1. an adatom of Na on free-standing monolayer 1T-PtSe2: rev-vdW-DF2 (remark: depends on the cell's size; not checked against measurements) binding energy of the free neutral atom to the sheet (positive if bound) 1.63 eV
2. substrate-free 1L 2H-MoTe2 containing an intralayer Li interstitial: r2SCAN+rVV10 (remark: the same atoms are lower as another defect; not checked against measurements) binding energy of the free neutral atom to the sheet (positive if bound) 0.48 eV
3. an adatom of Fe on free-standing monolayer 2H-MoS2: rev-vdW-DF2 (remark: not checked against measurements) binding energy of the free neutral atom to the sheet (positive if bound) 2.29 eV
4. substrate-free 1L 2H-WSe2 containing an intralayer Co interstitial: rev-vdW-DF2 (remark: the same atoms are lower as another defect; not checked against measurements) binding energy of the free neutral atom to the sheet (positive if bound) 2.00 eV
5. antimony adatom on a free-standing trigonal-prismatic (2H) WS2 monolayer: r2SCAN+rVV10 (remark: not checked against measurements) binding energy of the free neutral atom to the sheet (positive if bound) 0.23 eV
6. an adatom of Cl on free-standing monolayer 1T-SnS2: HSE06 (remark: not checked against measurements) binding energy of the free neutral atom to the sheet (positive if bound) 0.49 eV
7. substrate-free 1L h-BN with one adsorbed Br atom: rev-vdW-DF2 (remark: not checked against measurements) binding energy of the free neutral atom to the sheet (positive if bound) 0.57 eV
8. substrate-free 1L 2H-MoSe2 containing an intralayer Ni interstitial: HSE06 (remark: the same atoms are lower as another defect; not checked against measurements) binding energy of the free neutral atom to the sheet (positive if bound) 0.96 eV
9. oxygen adatom on a single layer of GaS in vacuum, with no substrate: rev-vdW-DF2 (remark: the same atoms are lower as another defect; not checked against measurements) binding energy of the free neutral atom to the sheet (positive if bound) 3.37 eV
10. Ti adsorbed on free-standing monolayer 1T-ZrS2: HSE06 (remark: not checked against measurements) binding energy of the free neutral atom to the sheet (positive if bound) 3.99 eV